First-principles data

PET-MAD, by classical dynamics run on Rb2BaHgF6 (P21), element: F, temperature: 800, vacancies: 0 finished: log10 of F's tracer diffusion coefficient (or its upper limit) at 800 K in the perfect crystal, in dynamics under a universal potential = -5.25 cm²/s, log10 of F's ionic conductivity (or its upper limit) at 800 K in the perfect crystal, in dynamics under a universal potential = -0.23 S/cm, activation energy of F's diffusion in the perfect crystal, in dynamics under a universal potential = 0.46 eV